[HSE06] oxygen vacancy near the a-Al₂O₃/a-In₃GaZn₂O₈ interface, 6.8 Å into the amorphous In3GaZn2O8 from interface 1, at a site bonded to 1 Ga + 1 In + 2 Zn (remark: one site in one model; one charge is only metastable; the glass itself may hold the carrier; includes a wider rearrangement of the stack; not converged with the cell's size; an unsure charge correction; a lower structure may be missing; this method missed its lab check; includes rebonding): vertical transition level relative to the a-In₃GaZn₂O₈ valence band maximum, q = +1 → +2 = 0.83 eV, E_relax after vertical transition (+1 → +2) = 1.69 eV, ΔQ between the relaxed geometries of charge states +2 and +1 = 13.6 amu^½ Å